Compound & Space group & System & Theory & Remark & Result \\
\hline
α-cristobalite SiO2(101) with 2.4 OSiMe3 and 2.4 OH per nm² & - & surface O atom (bonded to H and Si, and to Si of the adsorbate; 3.3 Å below the adsorbate-free surface's top heavy atom) beside intact adsorbed SiCl2, coverage 0.61 per nm² & r2SCAN on r2SCAN+rVV10 geometries & one of several forms of this termination; at best metastable, as a reacted form is lower & ground-state QTAIM charge of O -1.52 e; O Bader charge (core-hole state, incl. hole charge) -0.94 e \\
hydroxylated monoclinic ZrO2(-111), with 4.5 bridging OH per nm² & - & surface O atom (bonded to H and Zr; 0.4 Å above the adsorbate-free surface's top heavy atom) beside intact adsorbed SiMe3(OMe), coverage 0.75 per nm² & r2SCAN on r2SCAN+rVV10 geometries & a bond of the surface opens & ground-state QTAIM charge of O -1.26 e; O Bader charge (core-hole state, incl. hole charge) -0.79 e \\
bare hexagonal La2O3(0001) & - & surface O atom (bonded to 4 La; 0.7 Å below the adsorbate-free surface's top heavy atom) beside reacted SiHMe3 (split into C3H9Si (on O) and H (on La)), coverage 0.83 per nm² & r2SCAN on r2SCAN+rVV10 geometries & other products may be lower & ground-state QTAIM charge of O -1.36 e \\
HfO2 & Pca21 & polar orthorhombic structure, axes b < c < a & r²SCAN & - & QTAIM atomic charge of O surrounded by 3 Hf -1.33 e; QTAIM atomic charge of Hf surrounded by 7 O 2.67 e; net Bader charge of O on the site with 4 Hf and 3 O nearest neighbors -1.34 e \\
alpha-Al₂O₃ & - & complex of a lanthanum atom occupying an aluminum lattice site and the oxygen vacancy, charge +2 & r²SCAN & - & Bader charge of one O atom 5.1 Å from the defect center -1.67 e \\
β-phase Ga₂O₃ (010) facet with a hydroxyl layer of 5.8 terminally bound and 5.8 bridge-bonded OH per nm² & - & surface O atom (bonded to Ga, and to Ta of the adsorbate; accepting an H bond from O; 0.4 Å below the adsorbate-free surface's top heavy atom) beside the adsorbed product of the step O-H* + Ta(NMe2)5 → O-Ta(NMe2)4* + HNMe2, coverage 0.73 per nm² & r2SCAN on r2SCAN+rVV10 geometries & the product may have lower forms & ground-state QTAIM charge of O -1.26 e; O Bader charge (core-hole state, incl. hole charge) -0.77 e \\
hydroxyl-terminated bixbyite Y₂O₃(111) with 3.1 bridging OH groups per square nanometer & - & surface O atom (bonded to 2 Y, and to Si of the adsorbate; 0.2 Å above the adsorbate-free surface's top heavy atom) beside the adsorbed product of the step O-H* + SiH3(NiPr2) → O-SiH3* + HNiPr2, coverage 0.52 per nm² & r2SCAN on r2SCAN+rVV10 geometries & the product may have lower forms & ground-state QTAIM charge of O -1.59 e; O Bader charge (core-hole state, incl. hole charge) -0.90 e \\
Si(100)-(2×1), with one OH and one H on each dimer, and every OH on the same side of the row & - & O atom (in C3HCoNO4; bonded to N, and to Si of the surface) of reacted Co(CO)3(NO) (turned into C3HCoNO4 (with H from the slab, on Si)), coverage 0.85 per nm² & r2SCAN on r2SCAN+rVV10 geometries & the surface is metastable, as it has a lower form; other products may be lower & ground-state QTAIM charge of O -0.98 e \\
AlN(0001) with OH (θ = 3/4) and H₂O (θ = 1/4) coadsorbed on separate top-layer Al atoms & - & surface O atom (bonded to 2 H and Al; donating an H bond to F, donating an H bond to O; level with the adsorbate-free surface's top heavy atom) beside reacted HF (split into F (with no bond to the surface) and H (on O)), coverage 1.00 per nm² & r2SCAN on r2SCAN+rVV10 geometries & the slab has an unscreened polarization field; the surface is metastable, as it has a lower form; other products may be lower & ground-state QTAIM charge of O -1.48 e; O Bader charge (core-hole state, incl. hole charge) -0.88 e \\
hafnium zirconium oxide (HfZrO₄) & Pc, monoclinic & complex of a nitrogen atom occupying an oxygen lattice site and a tantalum atom occupying a hafnium lattice site, polar orthorhombic phase, Hf and Zr in alternate (001) planes, charge +2, on the O site with 2 Hf at 2.04 to 2.13 Å and 1 Zr at 2.17 Å & r²SCAN & - & Bader charge of one O atom 3.0 Å from the defect center -1.30 e; Bader charge of one Hf atom 3.1 Å from the defect center 2.63 e; Bader charge of one O atom 3.1 Å from the defect center -1.30 e; q_Bader(O) averaged over 2 atoms 3.4 Å from the defect center -1.33 e; Bader charge of one Zr atom 3.4 Å from the defect center 2.67 e; Bader charge of one O atom 3.5 Å from the defect center -1.33 e \\
tetragonal O₃SrTi & - & complex of a magnesium atom occupying a titanium lattice site and the oxygen vacancy, charge 0, on the O site with 2 Ti at 1.96 Å and 4 Sr at 2.76 Å, atom: O with 1 Ti at 1.86 Å, 1 Mg at 1.99 Å and 4 Sr at 2.67 to 2.89 Å, 2.0 Å from the defect & r²SCAN & - & O Bader charge q (ground state) -1.36 e; Δq_Bader(O) relative to the pristine bulk -0.05 e \\